DFT results

Q: What does r2SCAN give for a periodically ordered alloy containing 1 Ga_In per 8 In lattice sites in InP (space group F-43m, cubic) (F-43m In$_{7}$GaP$_{8}$ cell, zero net charge, (111)[11-2] shear deformation with all other strains free to relax)?
A: The strain energy at 1.4% shear strain is 0.4 meV per atom, the strain energy at 3.5% shear strain is 2.7 meV per atom, the strain energy at 7% shear strain is 10.2 meV per atom, the strain energy at 10.5% shear strain is 22.1 meV per atom, the strain energy at 14% shear strain is 37.7 meV per atom and the strain energy at 17.5% shear strain is 56.5 meV per atom.

Task: estimate the r2SCAN result for a periodically ordered alloy containing 1 As_Si per 8 Si lattice sites in Si (space group Fd-3m, cubic) (charge-neutral Si$_{7}$As cell with P-43m symmetry, under [111] uniaxial tensile stress, remaining stresses zero).
Answer: E$_{strain}$ at tensile strain ε = 1% 0.8 meV per atom, E$_{strain}$ at tensile strain ε = 2.5% 4.7 meV per atom, E$_{strain}$ at tensile strain ε = 5% 18.5 meV per atom, E$_{strain}$ at tensile strain ε = 7.5% 42.0 meV per atom, E$_{strain}$ at tensile strain ε = 10% 73.8 meV per atom and E$_{strain}$ at tensile strain ε = 12.5% 110.9 meV per atom

Q: What does r2SCAN give for NiSi (space group Pnma, orthorhombic) (MnP-type, b < a < c, equibiaxial tensile strain in the (010) plane, relaxed along the plane normal)?
A: The E$_{strain}$ at 4% biaxial strain is 12.4 meV per atom, the E$_{strain}$ at 6% biaxial strain is 24.1 meV per atom, the E$_{strain}$ at 8% biaxial strain is 41.1 meV per atom, the E$_{strain}$ at 10% biaxial strain is 65.4 meV per atom, the E$_{strain}$ at 12% biaxial strain is 100.0 meV per atom and the E$_{strain}$ at 14% biaxial strain is 144.4 meV per atom.

Q: What does r2SCAN give for Ge (space group Fd-3m, cubic) ([111] compression with full transverse and shear relaxation)?
A: The elastic strain energy per atom under a compressive strain of 0.8% is 0.7 meV per atom, the elastic strain energy per atom under a compressive strain of 2% is 4.3 meV per atom, the elastic strain energy per atom under a compressive strain of 4% is 17.9 meV per atom, the elastic strain energy per atom under a compressive strain of 6% is 41.0 meV per atom, the elastic strain energy per atom under a compressive strain of 8% is 73.4 meV per atom and the elastic strain energy per atom under a compressive strain of 10% is 115.2 meV per atom.

Task: estimate the r2SCAN result for RuAl (space group Pm-3m, cubic) (shear plane (110), shear direction [1-11], remaining stresses zero) (remark: past the first instability in r2SCAN).
Answer: strain energy at 21% shear strain 175.6 meV per atom, strain energy at 24.5% shear strain 230.1 meV per atom and strain energy at 28% shear strain 285.8 meV per atom

Q: What does r2SCAN give for SiC (space group P6$_{3}$mc, hexagonal) (polytype 4H, shear plane (11-20), shear direction [0001], other σ$_{ij}$ = 0) (remark: past the first instability in r2SCAN)?
A: The strain energy at 35% shear strain is 597.9 meV per atom, the strain energy at 36.5% shear strain is 640.5 meV per atom and the strain energy at 38.5% shear strain is 697.7 meV per atom.

Task: estimate the r2SCAN result for BaTiO$_{3}$ (space group P4mm, tetragonal) (tetragonal perovskite structure, in tension along [110], other stresses relaxed) (remark: in r2SCAN the structure is unstable, or nearly so, even before it's strained).
Answer: E$_{strain}$ at tensile strain ε = 1% 1.1 meV per atom, E$_{strain}$ at tensile strain ε = 2.5% 6.7 meV per atom, E$_{strain}$ at tensile strain ε = 5% 25.7 meV per atom, E$_{strain}$ at tensile strain ε = 7.5% 55.7 meV per atom, E$_{strain}$ at tensile strain ε = 10% 95.4 meV per atom and E$_{strain}$ at tensile strain ε = 12.5% 143.9 meV per atom

Q: What does r2SCAN give for PtAl$_{2}$ (space group Fm-3m, cubic) (CaF2 prototype, tensile axis ∥ [111], all other σ$_{ij}$ = 0) (remark: past the first instability in r2SCAN)?
A: The E$_{strain}$ at tensile strain ε = 32.5% is 393.1 meV per atom, the E$_{strain}$ at tensile strain ε = 35% is 434.0 meV per atom and the E$_{strain}$ at tensile strain ε = 37.5% is 473.6 meV per atom.